Computed values

* Hf2MoSiC4 (P3m1, no. 156): DFT-HSE06 E_f 0.05 eV per atom
* InGa3BSb5 (R3m, no. 160): BLYP E_f 0.02 eV per atom
* KTlAu4Nb2S8 (Pm): vdW-DF-C09 (remark: doubtful: it includes the strain energy of another functional's geometry) E_f -0.64 eV per atom
* Mo2RhNi (Pmmm): RPA@r2SCAN E_f -0.07 eV per atom
* TaWPt6 (P-6m2, no. 187): DFT (LDA) E_f -0.49 eV per atom
* SnZr2Se3Te3 (Cm, no. 8): r2SCAN+rVV10 E_f -0.92 eV per atom
* Sr3In (P4/mmm, no. 123): DFT-PBEsol E_f -0.23 eV per atom
* ScHfB4 (Immm): r2SCAN+SOC E_f -1.01 eV per atom